DFT results

compound & space group & system & theory & theoretical largest energy gap near the Fermi level [eV] & theoretical energy gap between occupied and unoccupied states [eV] \\
\hline
tetragonal HfSnO$_4$ & #113 & neutral Sn antisite on the Hf site, 24-atom cell & AM05 & 2.198 & 2.198 \\